HSE06+D3 predicts that β-KrF2 (at 3 GPa) has a calculated lowest direct bandgap of 5.252 eV and a harmonic average of the effective mass of holes over crystal directions of 1.734 m₀.
r²SCAN gives Ca7Bi3O2 (I4/mmm) (+2.4% biaxial strain in the (001) plane) a volume per atom of 25.5 Å³ per atom.
PBEsol gives orthorhombic BaCu2O3 (Cmmm) (-0.5% biaxial strain in the (001) plane) a DOS near EF (about ±0.2 eV) of 0.301 states/eV per atom, an elastic strain energy of 0.948 meV atom⁻¹ and an average in-plane stress (tensile positive) of -1.661 GPa.
HISS+SOC predicts that orthorhombic La4PtSeS2 (Cmmm) (remark: doubtful: it includes the strain energy of another functional's geometry) has an energy per atom referenced to the P2/m atomic arrangement of -9.638 meV atom⁻¹.
MACE-MPA-0 (machine-learned potential) gives orthorhombic AgAu (Pmma) an E_f of -0.05 eV/atom. As measured, Ag0.5Au0.5 (alloy, Fm-3m) has a formation enthalpy of -0.95 kcal/mol (solid solution).
r2SCAN+rVV10 predicts that W2Pt2Se5Te3 (P3m1) has a calculated band-gap energy of 0.00 eV.
PET-OMAD-S+D3(BJ) (machine-learned potential) gives trigonal Zr3Hf2S7Se3 (P3m1) an E_f of -1.59 eV/atom.
r²SCAN gives tetragonal Ca3HfZrO7 (I4mm) (on the lattice of Ca3HfTiO7) a mean NN distance of 2.088 Å and an average Zr-site bond length (6 nearest neighbors) of 2.007 Å.
PBEsol+D3(BJ) gives Sr2AuSbO6 (C2/m) a calculated lowest direct bandgap of 1.906 eV.
HSEsol predicts that gamma-SeO2 (Pmc21) (-3% biaxial strain in the (001) plane, other dimensions held) has a calculated band-gap energy of 5.13 eV.
PBEsol predicts that rhombohedral MnTiCl6 (R-3) (remark: doubtful) has a harmonic average of the effective mass of holes over crystal directions of 0.750 m₀.
PET-OMat-S (machine-learned potential) predicts that hexagonal AuPb (P63/mmc) (remark: without LO-TO splitting) has a top zone-centre optical mode of 102 cm^-1.
PBEsol gives rhombohedral Sr2BaAsPO8 (R3m) a volume per atom of 13.8 Å³ per atom.
PBEsol predicts that FePt4Zn (P4/mmm) (-4.5% biaxial strain in the (001) plane, other dimensions held) has a DOS near EF (about ±0.2 eV) of 0.630 states/eV per atom, an electron spin polarization in an energy window around EF of 1.87 %, a largest local spin magnetic moment μ_spin of 2.688 Bohr magnetons, an orbital magnetic moment of the most magnetic element of 0.060 Bohr magnetons, an elastic strain energy of 114.1 meV atom⁻¹ and an average in-plane stress (tensile positive) of -32.39 GPa.
SOGGA predicts that trigonal Pt3Ni4Ge4 (P3m1) (+0.8% uniaxial strain along [0001]) has a DOS near EF (about ±0.4 eV) of 0.448 states/eV per atom.
LMBJ gives tetragonal YScAl2N4 (I-4m2) a harmonic average of the effective mass of holes over crystal directions of 0.507 m₀.
SCAN gives Na4SrCS (P-6m2) a DOS near EF (about ±0.2 eV) of 0.194 states/eV per atom.
LDA predicts that orthorhombic Lu2TaN3O (Immm) has a volume per atom of 12.8 Å³ per atom.
HSE06 gives rhombohedral In6AlSb7 (R3m) (-0.75% uniaxial strain along [1-100]) a calculated lowest direct bandgap of 0.484 eV.
HSE06 predicts that monoclinic RaSrSTe (P2/m) (Pm order with 67% unlike pairs) has a volume per atom of 37.2 Å³ per atom.
OFR2 gives Cu4Fe3Ni (P-4m2) a net magnetization of 1.08 μB/atom.
r²SCAN predicts that tetragonal Pd4In3 (I4/mmm) has a DOS near EF (about ±0.2 eV) of 0.388 states/eV per atom.
PET-OMAD-S (machine-learned potential) gives Cu2SnSiP4 (Fmm2) an energy per atom referenced to the I-4 atomic arrangement of -8.853 meV atom⁻¹.
HSE06 gives cubic LuCo (Pm-3m) (remark: doubtful: a missing or small moment may come from starting with too little spin, or none) a largest local spin magnetic moment μ_spin of 0.001 Bohr magnetons.